Calculated properties

Crystal, Space group, System, Method, Remark, Result
amorphous oxide with a metal composition of In:Ga:Zn = 2:3:1, -, "In atom (bonded to 6 O; 2.98 Å from the defect) at interstitial H (charge +1; as a hydroxyl; nearest metals Ga at 2.3 Å, Ga at 2.6 Å, In at 2.6 Å, In at 3.0 Å and Ga at 3.0 Å)", r2SCAN, "not checked against measurements; a learned potential made the glass; without the cell's charged background, about 0.2 eV higher per unit of positive charge; with the core hole its sign may differ", initial-state ΔBE(In 1s) vs. the In mean in the defect-free film -0.09 eV; initial-state ΔBE(In 1s) vs. the same atom without the defect 0.14 eV
W substituting for Al at the coincidence interface of Al3Sc(111) with N-terminated TiN(111), -, "most stable site, one solute atom per 0.87 nm², matched at 1:4 surface cells, rotated by 0°, TiN strained by -3.4% and -3.4%", r2SCAN, "an idealized interface, with no sites tried inside the TiN; a lower, rearranged form isn't counted", distance between the tungsten solute and its closest aluminum neighbor 2.76 Å; distance between the tungsten solute and its closest scandium neighbor 2.82 Å; Bader charge of the W solute -2.12 e; Voronoi volume of the W solute 16.2 Å^3
*CO2 → *CO + *O on Ni2Al3(10-11) (Al-terminated), -, -, rev-vdW-DF2, not checked against measurements, ΔE of reaction with adsorbates at infinite separation -0.93 eV
bare MgO(100), -, "surface Mg atom (bonded to 5 O, and to N of the adsorbate; 0.2 Å above the adsorbate-free surface's top heavy atom; one of 3 alike) beside intact adsorbed Sn(NMe2)4, coverage 0.71 per nm²", PBEsol ΔSCF on r2SCAN+rVV10 geometries, "its lab check passed, but had no case like this; its calibration, in a metal, may not carry over", binding energy E_b of the magnesium 2p3/2 level with respect to the vacuum level of the surface without adsorbates (calibrated to one measured line) 53.34 eV
"bare GaAs(110) following hydrogen adsorption, 4.4 × 10¹⁴ cm⁻² H added", -, "removal of one surface atom as AsH3(g), surface unit cell of 1.35 nm²", rev-vdW-DF2//r2SCAN+rVV10, not checked against measurements; an upper bound, "energy required for removal at the least strongly held site found, any ligands being taken from the surface 2.04 eV"
hydrogen-passivated Si0.5Ge0.5(100)-2×1 surface with a single H bonded to every dimer atom, -, "etch step (*Si)Ge(OH)3 + H2O(g) + H2O(g) → *SiH + Ge(OH)4(g) + H2O(g) (H2O breaking the last Ge-Si back bond, with a second H2O as the proton's relay; once the site has reacted with 2 H2O), Ge site with initial Ge-O bond lengths of 1.78, 1.79 and 1.80 Å and Ge-Si of 2.39 Å, cleavage of the 2.39 Å bond, 1.22 nm² surface cell", r2SCAN+rVV10, may include the relief of strain in an etched pit; one random arrangement of the alloy, zero-point energy correction to the reaction energy from separated reactants to separated products -0.02 eV
bare cubic TaN(100), -, "recoil ejection of N from the surface, kick 50° from the outward normal at a random open azimuth to the N atom, which has 5 N-Ta bonds to the surface and is outermost, 0.77 nm² cell at 0 K, one trajectory after a recoil of 11.22 eV", r2SCAN molecular dynamics, -, height gained by the nitrogen atom after 74.46 fs 3.51 Å
corundum (aluminum oxide), -, "Ge_Al–Zr_Al complex, charge +1, spin 1/2, about C3 symmetry, nucleus: Ge with 3 O at 1.82 Å, part of the defect and with the most spin", r2SCAN on HSE06 geometries, this charge is never the stable one, e²qQ/h of ⁷³Ge 19.7 MHz; spin density integrated over the atom's Voronoi cell 0.373 electrons
isolated F adatom on Rh(111), -, -, PBEsol, the same calculation in r2SCAN+rVV10 missed its lab check on barriers, "surface migration energy by the hopping mechanism, easiest direction 0.156 eV"
N2 adsorbed on Ir(111) precovered with 7.8 CO per nm², -, 1.03 nm² cell, rev-vdW-DF2, -, adsorbate net charge from Bader charge analysis -0.16 e; ΔΦ (after minus before adsorption) -0.02 eV; maximum harmonic vibrational wavenumber of the adsorbate 2146 cm-1
bare Cu(111) slab, -, "surface Cu atom (bonded to 9 Cu, and to O of the adsorbate; 0.1 Å above the adsorbate-free surface's top heavy atom) beside intact adsorbed PO(OMe)3, surface coverage 1.14 nm⁻²", RPBE ΔSCF on r2SCAN+rVV10 geometries, "its lab check passed, but had no case like this", BE(Cu 2p3/2) relative to the Fermi edge with single-line experimental calibration 932.42 eV; ΔE_B(Cu 2p3/2) relative to the substrate line -0.39 eV
clean monoclinic ZrO2(-111) slab, -, "surface Zr atom (bonded to 6 O and H; 0.9 Å below the adsorbate-free surface's top heavy atom) beside intact adsorbed SiH2Cl2, surface coverage 0.75 nm⁻²", HSE06 ΔSCF on r2SCAN+rVV10 geometries, "its lab check passed, but had no case like this; at best metastable, as a reacted form is lower; less sure for a transition metal in a compound", ΔE_B(Zr 3d5/2) relative to the substrate line -0.03 eV
bixbyite indium(III) oxide, No. 206, "Au_In center, In site with S6 symmetry, neutral charge state", r2SCAN, -, d(Au–O) for the 4 closest O atoms 2.05 Å; k_stretch(Au–O) for the 4 nearest O atoms 10.4 eV/Å²; d(Au–O) for the 5th–6th nearest O atoms 2.61 Å; radial spring constant between gold and the 5th to 6th closest oxygen atoms 1.1 eV/Å²
"GaN:Ti (P63mc, [Ti] = 1.2×10²¹ cm⁻³, 2.78% of Ga sites)", -, "neutral dopant array, unrelaxed cell (undoped r2SCAN lattice), site symmetry m, SOC off", LAK on r2SCAN geometries, "not checked against measurements; another form is close in energy, and other methods may prefer it; dopant states pin the Fermi level, so the carrier count is an estimate", "second-lowest majority-spin Ti d conduction-band level, mean energy above the VBM 3.85 eV; minimum energy of the second-lowest majority-spin Ti d band within the conduction band, measured from the valence-band edge 3.79 eV; maximum energy of the second-lowest majority-spin Ti d level within the conduction band above the VBM 3.89 eV; fractional occupancy of the second-lowest Ti d-derived level in the conduction band, majority spin 0.0 %; Ti weight of the second-lowest majority-spin Ti d level in the CB 82 %"
cubic niobium, No. 229, "substitutional-interstitial Ti-O pair (Ti on the Nb site), supercell size: 108 sites", r2SCAN, "not checked against measurements; only an order of magnitude, with no vibrational entropy", "equilibrium log₁₀[c_pair/(c_1 c_2)] in dilute solution at 100 °C (c_1 and c_2 for unpaired atoms, all concentrations per host atom) 7.2; equilibrium log₁₀[c_pair/(c_1 c_2)] in dilute solution at 400 °C (c_1 and c_2 for unpaired atoms, all concentrations per host atom) 4.1"
"(111)-oriented CoSi2 with a bare surface ending in the atomic planes Si, Co, Si", -, "surface Si atom (bonded to 3 Co and 3 Si, and to C of the adsorbate; 0.1 Å below the adsorbate-free surface's top heavy atom) beside intact adsorbed NiCp2, surface coverage 0.91 nm⁻²", r2SCAN ΔSCF on r2SCAN+rVV10 geometries, "its lab check passed, but had no case like this; partly dissociated, with a bond stretched by over 18%", "BE(Si 2p3/2) relative to the Fermi edge with single-line experimental calibration 99.27 eV; ΔE_B(Si 2p3/2) relative to the substrate line -0.12 eV; Si 2p3/2 CLS in the initial-state approximation, relative to the substrate peak -0.04 eV; final-state component of the Si 2p3/2 CLS (referenced to the substrate line) -0.08 eV"
amorphous oxide with a metal composition of In:Ga:Zn = 1:4:1, -, "O atom (bonded to 1 Ga and 2 Zn; 2.63 Å from the defect) at an O vacancy with one H 2.0 Å away (charge -1; as H on metal; the missing O was bonded to 1 In and 2 Ga; the metals nearest to the vacant site are Ga at 1.5 Å, In at 1.6 Å, Ga at 2.3 Å, Ga at 3.3 Å and Zn at 3.6 Å)", r2SCAN, "not checked against measurements; a learned potential made the glass; metals trap two of the electrons, and in HSE06 such forms are almost never as stable as charge +1; without the cell's charged background, about 0.2 eV higher per unit of positive charge; with the core hole its sign may differ", initial-state ΔBE(O 1s) vs. the O mean in the defect-free film -0.20 eV; initial-state ΔBE(O 1s) vs. the same atom without the defect -0.06 eV
amorphous In-Zn-O with In:Zn = 5:1, -, "O atom (neighbours In at 2.13 Å (which has 6 O), In at 2.24 Å (5 O), In at 2.25 Å (5 O), In at 2.31 Å (5 O); 2.89 Å from the defect) at an O vacancy holding two H (charge 0; as two H on metals; the missing O was bonded to 3 In; nearest metals In at 2.0 Å, In at 2.1 Å, In at 2.2 Å, In at 3.3 Å and Zn at 3.3 Å)", r2SCAN, not checked against measurements; a learned potential made the glass; with the core hole its sign may differ, initial-state ΔBE(O 1s) vs. the O mean in the defect-free film 0.36 eV; initial-state ΔBE(O 1s) vs. the same atom without the defect 0.47 eV
tetragonal SrTiO3, I4/mcm, "Al on Ti's site next to a vacancy of O, charge +2, spin 1/2, on the O site with 4 Sr and 2 Ti at a mean 2.49 Å, about C1 symmetry, nucleus: Sr with 12 O at 2.65 to 2.91 Å, 2.79 Å from the atom with the most spin", PBEsol on HSE06 geometries, some of the distortion may be the host's own, electric quadrupole coupling constant of strontium-87 -12.7 MHz; spin density integrated over the atom's Voronoi cell -0.003 electrons
"HF2⁻-driven scission of the Si–P bond of SiF3–PH2, a cluster model of P-doped silicon, in aqueous solution", -, "3 extra explicit H2O, [etchant] = 1 M, associative pathway", DLPNO-CCSD(T)/CBS//B3LYP-D4 plus ωB97M-V/SMD solvation, "this method missed its lab check; in ωB97M-V/SMD it lies below a neighboring minimum, so is no barrier from that side", free energy of the Si–P bond-breaking transition state TS4 relative to the isolated reactants at 25 °C -112.9 kJ/mol
gas-phase ligand exchange between SiBr4 and SiH2Cl2 to form SiHBr3 and SiHBrCl2, -, -, PW6B95-D3(BJ)//ωB97X-D3(BJ), not checked against measurements, enthalpy of the singlet transition state relative to the separated reactants at 298 K 163.9 kJ/mol
monoclinic HfO2(-111) hydroxylated to 2.3 bridged and 2.3 terminal OH groups/nm², -, "surface O atom (bonded to H and 3 Hf; donating an H bond to Cl; 1.1 Å below the adsorbate-free surface's top heavy atom) beside reacted SiMeCl3 (split into CH3Cl2Si (on Hf and O) and Cl (on Hf)), surface coverage 0.76 nm⁻²", r2SCAN on r2SCAN+rVV10 geometries, other products may be lower, ground-state Bader charge of O -1.37 e; Bader charge of O with the core hole (hole charge included) -0.88 e
bare AlN(11-20), -, "reaction PH3(g) → PH2* + H* (dissociative adsorption; PH2 goes to the Al atom and H to the N atom) at two bonded surface atoms (bare Al and bare N), 1.07 nm² surface cell", transition-state theory on RPBE//r2SCAN+rVV10, r2SCAN+rVV10 missed its lab check on barriers, "log10 reaction rate (s⁻¹ per free site, from the gas, 1 Torr, 1100 °C) 0.7; log10 reaction rate (s⁻¹ per free site, from the gas, 1 Torr, 1350 °C) 1.1; log10 reaction rate (s⁻¹ per free site, from the gas, 1 Torr, 1600 °C) 1.5; common logarithm of the rate coefficient in s⁻¹ for reaction from the adsorbed state at T = 1100 °C 9.3"
hexagonal zirconium, No. 194, Mn impurity, PBEsol on r2SCAN geometries, the same calculation in r2SCAN missed its lab check on differences between solutes, "equilibrium activation energy for diffusion by the vacancy mechanism, relative to its most stable site 3.09 eV"